{"compound": "Ga_In-H complex near the amorphous Al2O3/bixbyite In2O3(001) interface", "system": "3.7 Å past interface 1 into the bixbyite In2O3", "method": "r2SCAN meta-GGA", "remark": "one site in one model; shallow levels aren't counted", "most stable charge state from the valence-band maximum to the conduction-band minimum of bixbyite In2O3 [e]": 1}
{"compound": "a-InGaZnO4", "system": "In atom (neighbours O at 2.07, 2.11, 2.25, 2.26, 2.27 and 2.29 Å; nearest metal Zn at 3.09 Å; 3.21 Å from the defect) at interstitial H (charge +1; as a hydroxyl; nearest metals Zn at 2.5 Å, In at 2.6 Å, Ga at 3.0 Å, In at 3.0 Å and In at 3.2 Å)", "method": "HSE06 ΔSCF on r2SCAN geometries", "remark": "not checked against measurements; a learned potential made the glass; includes a lasting rearrangement of the glass; without the cell's charged background, about 0.2 eV higher per unit of positive charge", "In 3d binding energy relative to the average for indium in the defect-free film [eV]": 0.01}